First-principles data

pair of neutral Sc and Pd atoms in vacuum, lowest electronic state found, positive if the Pd end is positive by scalar-relativistic r2SCAN -> electric dipole moment at an internuclear distance of 0.25 Å 0.98 D, electric dipole moment at an internuclear distance of 0.3 Å -0.16 D, electric dipole moment at an internuclear distance of 0.35 Å -1.46 D, electric dipole moment at an internuclear distance of 0.4 Å -3.60 D, electric dipole moment at an internuclear distance of 0.45 Å -4.83 D, electric dipole moment at an internuclear distance of 0.5 Å -3.45 D
Pt2Si3 (No. 194), r2SCAN structure by PBEsol + Boltzmann transport with a constant mean free path (remark: the same calculation in r2SCAN missed its lab check) -> apparent carrier conc. n_Hall at 295 K (from magnitude of avg. R_H) 3.94 ×10²² cm⁻³, Hall mobility at 295 K normalized to a 1 nm mean free path 1.20 cm² V⁻¹ s⁻¹
underdense amorphous InGaZnO4 of density 5.24 g/cm³, O atom (bonded to 2 Ga and 1 Zn; 3.98 Å from the defect) at an O vacancy (charge 0; the missing O was bonded to 1 In, 1 Ga and 2 Zn; nearest metals Ga at 1.5 Å, In at 1.9 Å, Zn at 2.4 Å, Zn at 2.5 Å and Zn at 3.6 Å) by r2SCAN (remark: such values missed their lab check; a learned potential made the glass) -> ¹⁷O QCC (C_Q) 4.66 MHz, EFG asymmetry parameter η 0.72
reaction AlH2(Cp)* → AlH(Cp)* + H* on Al-terminated θ-CuAl2(001) by RPBE//rev-vdW-DF2 (remark: this method puts whole depositions too far uphill) -> reaction energy relative to isolated adsorbed species, without coadsorbate interactions 0.07 eV
a 5-atom Pd cluster on monolayer WSe2, lowest form found, unreacted with the surface by r2SCAN+rVV10 (remark: this method missed its lab check; this method wrongly makes the bulk metal magnetic) -> formation energy per metal atom (reference: bulk metal) 1.76 eV
gaseous ZrH2F, name: fluorodihydridozirconium by PBE0-D3(BJ)//ωB97X-D3(BJ) (remark: not checked against measurements) -> ionization energy without geometry relaxation 7.86 eV, adiabatic ionization energy 7.54 eV, EA (vertical) 0.59 eV
the aqueous cleavage of the Si-O bond of SiF3-OSiH3 (a cluster model of SiO2) by water (helped by H3PO4), 3 further explicit waters, etchant at 1 mol/L, associative path by PBE0-D3(BJ)/SMD//B3LYP-D4 (remark: this method missed its lab check; the change with temperature is unreliable) -> base-10 logarithm of the per-bond Eyring rate in s⁻¹ at 80 °C and an etchant concentration of 1 mol L⁻¹ 4.2, base-10 logarithm of the per-bond Eyring rate in s⁻¹ at 160 °C and an etchant concentration of 1 mol L⁻¹ 4.0
thermal ALD of Mo on Mo(110) from Mo(C6H6)(CO)3, then HCOOH, doses: 10 Pa for 2 s then 100 Pa for 10 s, with 5 s purges by a mean-field microkinetic model on RPBE//rev-vdW-DF2 (worse than guessing on published processes) (remark: this model missed its lab check; the model has no sink for the precursor's carbon, so any that stays limits growth; saturation is unsure, as dense layers rebuild the surface; self-limited growth, with solid Mo4O11 favoured) -> net number of Mo atoms deposited per unit area per cycle at 100 °C 1.7 atoms/nm²
isolated slab with 8 metal-atom layers built from bulk P42/nmc HfO2 in the (100) orientation, indexed on a 3.6 × 3.6 × 5.2 Å cell, with 1 × (3 O replaced by 2 N) on each face per 37 Å² cell by r2SCAN+rVV10 (remark: not checked against measurements; it may have no barrier to the lower form; only metastable) -> tensile (+) or compressive (−) surface stress along the cell's 5.16 Å axis -2.27 N/m, tension-positive surface stress at right angles to the cell's 5.16 Å side 4.37 N/m, unsigned shear surface stress along the cell's 5.16 Å side 0.07 N/m
amorphous oxide with a metal composition of In:Ga:Zn = 5:1:6, In atom (with a share of the trapped electrons; neighbours O at 2.07, 2.20 and 2.41 Å; H at 2.19 Å; nearest metal Zn at 2.61 Å; 2.18 Å from the defect) at an O vacancy holding one H (charge -1; as H on metal; the missing O was bonded to 1 In, 1 Ga and 1 Zn; nearest metals Ga at 1.6 Å, In at 2.2 Å, Zn at 2.9 Å, In at 3.3 Å and In at 3.5 Å) by r2SCAN ΔSCF (remark: not checked against measurements; a learned potential made the glass; it may ionize in a larger cell; metals trap two of the electrons, and in HSE06 such forms are almost never as stable as charge +1; without the cell's charged background, about 0.2 eV higher per unit of positive charge) -> In 3d core-level shift (CLS) from the mean In binding energy in the pristine film -0.46 eV
the aqueous conversion of [TeO2F(OH)3]²⁻ (octahedral, singlet) to [TeO3F(OH)]²⁻ (trigonal bipyramidal, singlet), balanced by liquid water by r2SCAN-D4/SMD//B3LYP-D4 with no outer waters (remark: not checked against measurements) -> change in standard Gibbs free energy at 25 °C 7.3 kJ/mol
Zr(NEtMe)4 adsorbed on α-quartz SiO2(0001) with 9.7 geminal silanols per nm², coverage 0.70 per nm², reacted: ZrC12H33N4 (with H from the surface, on O), 1 C-H bond opened and 1 N-H bond formed by RPBE-D3//r2SCAN+rVV10 (remark: the same calculation in r2SCAN+rVV10 missed its lab check; other products may be lower) -> reactive adsorption energy from the gas (negative if exothermic) -1.83 eV
SiC(110) surface (No. 216), 18.5 Å slab, relaxed in the 1×1 cell, cut between atomic planes 1.54 Å apart, with Si and C outermost on both sides, for the Si atom 0.23 Å below the outermost atom by r2SCAN -> outward relaxation relative to the bulk-terminated position -0.24 Å, in-plane shift Δr_∥ from the bulk lattice site 0.21 Å, Bader charge 2.63 e, minimum Si-C distance 1.771 Å
rhodium deposition via RhH(PF3)4(g) + 1/4 CH3CH2OH(g) → Rh(s) + 4 PF3(g) + 1/2 CH4(g) + 1/4 H2O(g) by ωB97M(2) with measured sublimation enthalpies (remark: the same calculation in ωB97M-V missed its lab check) -> Δ_rH(298 K) 1.71 eV
unsupported (011) nanosheet comprising 8 cationic layers of orthorhombic Pca21-Hf0.5Zr0.5O2, polar axis c, Hf and Zr in alternate planes, with 2 H2O taken up on each face per 37 Å² cell by r2SCAN+rVV10 (remark: not checked against measurements; it may have no barrier to the lower form; only metastable) -> mean bond distance to the cations for 2-coordinate OH on the negatively polarised face 2.19 Å, average QTAIM charge of OH with 2 cation neighbors at the surface with negative polarization charge -0.71 e, mean bond distance of H2O with 1 neighboring cation at the surface with negative polarization charge 2.24 Å, average Bader charge of H2O coordinated to 1 cation on the negatively polarized surface 0.03 e
Nb2CP (P63/mmc), r2SCAN structure by HSE06 -> v_F (Fermi-surface average) 7.68 ×10⁵ m/s
reaction W(OH)3(g) + e⁻ → W(OH)2⁺(g) + OH(g) + 2e⁻ by PBE0-D3(BJ)//ωB97X-D3(BJ) (remark: not checked against measurements; a ground state's spin is unsure) -> reaction threshold energy from thermochemistry at 0 K 11.23 eV
clean tungsten (110) surface, reaction benzotriazole → C6H5N3* (with its ring open), 1.13 nm² cell by rev-vdW-DF2//r2SCAN+rVV10 (remark: r2SCAN+rVV10 missed its lab check on barriers) -> activation barrier from the adsorbed state 0.08 eV, E_TS − E(separated reactants) -3.66 eV
reaction ZrCp2* → Zr(cyclo[CCHCHCHCH])(Cp)* + H* on Si-terminated ZrSi2(021) (axes c < a < b) by RPBE//rev-vdW-DF2 (remark: this method puts whole depositions too far uphill) -> reaction energy relative to isolated adsorbed species, without coadsorbate interactions -0.99 eV
gaseous Ru(allyl)Br(CO)3, name: (allyl)bromotricarbonylruthenium by B2GP-PLYP-D3(BJ)//ωB97X-D3(BJ) (remark: not checked against measurements) -> ionization energy without geometry relaxation 8.88 eV, adiabatic ionization energy 8.47 eV, electron affinity (adiabatic, anion rearranged) 1.23 eV, vertical detachment energy of the isomerized anion 2.75 eV
reaction Si2H6* → 2 SiH3* on Ni-terminated δ-Ni2Si(100) (axes b < a < c) by rev-vdW-DF2 (remark: this method missed its lab check; an earlier saddle may be higher; it probably has a faster way to split) -> intrinsic activation energy of the surface step, from the adsorbed reactant 0.80 eV, apparent activation energy relative to the gas-phase reactant -2.21 eV
beta-Si3N4, Fe interstitial, net spin 3 μB at charge -1 and 2 μB at charge -2, in a metastable form at charge -1 by HISS (remark: a lower electronic state was found; such values missed their lab check) -> structural relaxation energy of the q = -1 state from the atomic positions of the q = -2 state 1.51 eV, structural relaxation energy of the q = -2 state from the atomic positions of the q = -1 state 1.15 eV
dissociation of an isolated ScO(OH) molecule into Sc(OH) and O⁻ upon capture of a free electron by r2SCAN-D4//ωB97X-D3(BJ) (remark: not checked against measurements) -> reaction threshold energy from thermochemistry at 0 K 5.47 eV
amorphous Ga2O3, 13 O atoms (those within 4 Å of the defect) at an O vacancy holding one H (charge -1; as H on metal; the missing O was bonded to 3 Ga; nearest metals Ga at 1.6 Å, Ga at 1.9 Å, Ga at 2.4 Å, Ga at 3.2 Å and Ga at 3.5 Å) by r2SCAN (remark: not checked against measurements; a learned potential made the glass; metals trap two of the electrons, and in HSE06 such forms are almost never as stable as charge +1; without the cell's charged background, about 0.2 eV higher per unit of positive charge) -> average initial-state O 1s core-level binding energy shift relative to the same atoms in the defect-free structure 0.04 eV
clean ruthenium (0001) surface, reaction acetone → C3H5O* + H* (by C-H scission), 1.01 nm² cell by optB88-vdW//r2SCAN+rVV10 (remark: r2SCAN+rVV10 missed its lab check on barriers) -> activation barrier from the adsorbed state 0.51 eV, E_TS − E(separated reactants) -0.54 eV
gaseous GeF2Cl, name: chlorodifluorogermyl radical by ωB97M-V//ωB97X-D3(BJ) -> germanium 4s content of the orbital vacated by vertical electron removal 32 %, germanium 4p content of the orbital vacated by vertical electron removal 23 %, chlorine 3p content of the orbital vacated by vertical electron removal 22 %, fluorine 2p content of the orbital vacated by vertical electron removal 19 %, share of the vertical-ionization hole orbital not accounted for by the isolated atoms' occupied shells 5 %, RMS radius of the orbital vacated by vertical ionization 1.7 Å
hydroxylated bixbyite In2O3(111) surface bearing 3.4 bridging OH/nm², after 1.1 OH/nm² were substituted by F, reaction OH(surface) + HF(g) → F(surface) + H2O(g), 1.78 nm² cell by r2SCAN+rVV10 (remark: not checked against measurements) -> mean reaction energy between zero coverage and this coverage -0.41 eV, average reaction energy from 0.6 per nm² to this coverage -0.40 eV
gas-phase dissociative electron attachment e⁻ + ReO2Me → ReO2⁻ + CH3 by ωB97M-V//ωB97X-D3(BJ) (remark: not checked against measurements) -> reaction threshold energy from thermochemistry at 0 K 0.86 eV
lone Rh ad-atom on Ta(100) by transition-state theory on PBEsol with r2SCAN+rVV10's prefactor (remark: the same calculation in r2SCAN+rVV10 missed its lab check on barriers; the prefactor is assumed, and may be tenfold off) -> rate constant k_ex(25 °C) per path for exchange with a surface atom 6e-24 s⁻¹, rate constant k_ex(100 °C) per path for exchange with a surface atom 8.8e-17 s⁻¹, rate constant k_ex(250 °C) per path for exchange with a surface atom 1.3e-08 s⁻¹, rate constant k_ex(400 °C) per path for exchange with a surface atom 0.00044 s⁻¹
first transition state in the aqueous cleavage of the Si-N bond of Si(NH2)3-NHSi(OH)3 (a cluster model of silicon nitride) by water, 3 further explicit waters, in pure water, associative path; at this point: Si-O forms and H transfer by ωB97M-V/SMD//B3LYP-D4 -> Si–N(leaving group) Wiberg bond index 0.77, IAO net charge q(Si) of the central atom 1.73 e, leaving-nitrogen IAO charge -1.23 e, Wiberg bond index of the forming Si–O bond 0.19
P42/nmc Hf0.5Zr0.5O2 containing 6.25 cation% La, compensating O vacancies on 1.56% and further uncompensated O vacancies on 3.12% of the O sites, stress-free, one quasi-random Hf15Zr15La2O61 cell by r2SCAN+rVV10 (remark: not checked against measurements; the tetragonal cell is distorted, and is tetragonal only on average) -> shortest pseudocubic lattice parameter 5.106 Å, middle pseudocubic lattice parameter 5.112 Å, long-axis lattice parameter of the pseudocubic cell 5.192 Å
ZrCl4 on a Si(100)-(2×1) slab whose dimers each hold one NH2 and one H, with all NH2 on the same side of the row, coverage 0.85 per nm², intact by r2SCAN+rVV10 -> slab deformation energy 0.44 eV, adsorbate deformation energy 0.67 eV, interaction energy of the deformed adsorbate and surface -2.90 eV, nonlocal dispersion contribution to the adsorption energy -0.44 eV, ΔZPVE upon adsorption 0.02 eV, ω_max of the adsorbate (harmonic) 369 cm⁻¹